gallium dangling bond bonded to three N with Zn substituted for the gallium atom, near the interface of Si3N4 on the polar faces of GaN, 0.6 Å into the GaN from its (0001) gallium-face interface with Si3N4 (interface 1) / r²SCAN (remark: one site in one model; shallow levels aren't counted) / thermodynamically stable charge state for all Fermi levels in the GaN gap 0.00 e